Simulation summary

DFT-PBEsol run on GaBPSb (P3m1) finished: elastic modulus C13 = 26.49 GPa, elastic modulus C33 = 235.0 GPa, elastic modulus C44 = 47.36 GPa, polycrystalline Poisson's ratio ν (Hill average) = 0.212, empirical Vickers hardness estimate = 9.839 GPa, longitudinal acoustic velocity (polycrystalline average) = 5.915 km/s
DFT-PBEsol run on ZrHfCN (P4/mmm) finished: elastic modulus C13 = 104.3 GPa, elastic modulus C33 = 584.2 GPa, elastic modulus C44 = 172.5 GPa, intraband plasma frequency ωp (isotropic average) = 6.236 eV, intraband plasma energy for polarisation parallel to the basal plane = 6.098 eV, Drude ħω_p (c-axis component) = 6.501 eV
DFT-PBEsol run on TaSiC2 (P3m1) finished: elastic modulus C13 = 118.0 GPa, elastic modulus C33 = 391.6 GPa, elastic modulus C44 = 68.68 GPa, intraband plasma frequency ωp (isotropic average) = 3.866 eV, intraband plasma energy for polarisation parallel to the basal plane = 3.766 eV, Drude ħω_p (c-axis component) = 4.058 eV
DFT-PBEsol run on RhIrAl2 (P4/mmm) finished: elastic modulus C13 = 180.4 GPa, elastic modulus C33 = 327.9 GPa, elastic modulus C44 = 129.4 GPa, polycrystalline Poisson's ratio ν (Hill average) = 0.300, longitudinal acoustic velocity (polycrystalline average) = 5.828 km/s, shear sound speed (polycrystalline) = 3.112 km/s
DFT-PBE run on Al4P3As (R3m) finished: elastic modulus C13 = 38.25 GPa, elastic modulus C33 = 157.9 GPa, elastic modulus C44 = 40.85 GPa, polycrystalline Poisson's ratio ν (Hill average) = 0.253, empirical Vickers hardness estimate = 6.982 GPa, longitudinal acoustic velocity (polycrystalline average) = 7.253 km/s
DFT-PBEsol run on indium copper antimonide (InCu2Sb) (P-6m2) finished: elastic modulus C13 = 58.97 GPa, elastic modulus C33 = 161.2 GPa, elastic modulus C44 = 56.49 GPa, intraband plasma frequency ωp (isotropic average) = 6.989 eV, intraband plasma energy for polarisation parallel to the basal plane = 7.449 eV, Drude ħω_p (c-axis component) = 5.963 eV
DFT-PBEsol run on RhTe (P63/mmc) finished: elastic modulus C13 = 107.0 GPa, elastic modulus C33 = 238.8 GPa, elastic modulus C44 = 37.53 GPa, polycrystalline Poisson's ratio ν (Hill average) = 0.373, longitudinal acoustic velocity (polycrystalline average) = 4.512 km/s, shear sound speed (polycrystalline) = 2.031 km/s
DFT-PBEsol run on epsilon-TiH2 (I4/mmm) finished: elastic modulus C13 = 127.6 GPa, elastic modulus C33 = 170.1 GPa, elastic modulus C44 = 21.13 GPa, intraband plasma frequency ωp (isotropic average) = 3.189 eV, intraband plasma energy for polarisation parallel to the basal plane = 3.116 eV, Drude ħω_p (c-axis component) = 3.329 eV
DFT-PBEsol run on wurtzite AlN, pressure: 4.5 GPa finished: elastic modulus C13 = 124.8 GPa, elastic modulus C33 = 370.4 GPa, elastic modulus C44 = 112.0 GPa, polycrystalline Poisson's ratio ν (Hill average) = 0.269, longitudinal acoustic velocity (polycrystalline average) = 10.68 km/s, shear sound speed (polycrystalline) = 6.002 km/s [observed: AlN (P63mc) at ambient pressure: C13 99 GPa, C44 118 GPa, Poisson's ratio 0.25 (ceramic, 298 K), longitudinal speed of sound 10800 m/s; AlN (hexagonal, P63mc) at ambient pressure: C33 395 GPa (single crystal, 298 K); AlN (wurtzite, P63mc) at ambient pressure: transverse speed of sound 6333 m/s]
DFT-PBEsol run on beryllium zinc sulfide (BeZnS2) (P3m1) finished: elastic modulus C13 = 45.95 GPa, elastic modulus C33 = 192.4 GPa, elastic modulus C44 = 38.01 GPa, polycrystalline Poisson's ratio ν (Hill average) = 0.279, longitudinal acoustic velocity (polycrystalline average) = 6.484 km/s, shear sound speed (polycrystalline) = 3.591 km/s
DFT-PBEsol run on alpha-Tl finished: elastic modulus C13 = 29.40 GPa, elastic modulus C33 = 64.44 GPa, elastic modulus C44 = 9.87 GPa, polycrystalline Poisson's ratio ν (Hill average) = 0.419 [observed: C13 29.9 GPa (hexagonal, single crystal, 298 K), C33 52.8 GPa (single crystal, 300 K), C44 7.3 GPa (hexagonal, single crystal, 298 K), Poisson's ratio 0.45 (α-Tl, hcp)]
DFT-PBEsol run on CdGeN2 (R-3m) finished: elastic modulus C13 = 98.75 GPa, elastic modulus C33 = 359.8 GPa, elastic modulus C44 = 46.41 GPa, polycrystalline Poisson's ratio ν (Hill average) = 0.309, longitudinal acoustic velocity (polycrystalline average) = 6.089 km/s, shear sound speed (polycrystalline) = 3.201 km/s